[r²SCAN on HSE06 geometries] monoclinic HfO2, Zr_{Hf}-Cu_{i} complex, charge +2, spin 1/2, about C1 symmetry, nucleus: Cu with 4 O at 1.90 to 1.91 Å and 2 Hf at 2.55 Å, part of the defect and with the most spin (remark: transition-metal guests' couplings missed their lab check; the orbital term is left out, and may be large): axial ⁶³Cu hyperfine coupling b (A∥ = a + 2b) = -226 MHz
[RPBE on r²SCAN geometries] RuTi in Pm-3m, Sn migration by the vacancy mechanism, on Ru's site, paired with a vacancy of Ru (remark: not checked against measurements; a structure wasn't relaxed in its final electronic state; an upper bound; activation energies built on it missed their lab check): migration barrier (in all three dimensions) = 3.87 eV, top of the highest hop in which the guest moves (above the lowest guest-vacancy pair) = 1.27 eV
[RPBE//r²SCAN+rVV10] fluorinated monoclinic ZrO2(-111), with 18.0 F per nm², ligand transfer F* + CCl4 → Cl* + CFCl3, which hands Cl to a top Zr atom (originally bonded to 5 F and 3 O), 1.33 nm² cell (remark: not checked against measurements; the starting site has a lower form; the surface is metastable, as it has a lower form): adsorption energy before reaction (negative if bound) = 0.33 eV, reaction energy (from the separated reactants to the adsorbed products, before desorption) = 1.63 eV, reaction energy (from the separated reactants to the separated products, in the surface's lowest form found) = 0.33 eV
[optB88-vdW//rev-vdW-DF2] Al(iPr-amd)I2 adsorbed on Al/Cu-terminated η2-CuAl(001) (axes b < c < a), iPr-amd: N,N'-diisopropylacetamidinate (remark: the same calculation in rev-vdW-DF2 missed its lab check; some starts fell apart, so it may be short-lived): adsorption energy (negative if bound) = -2.16 eV, formation energy (against Al(s), CH4(g), NH3(g), HI(g) and H2(g)) = 0.74 eV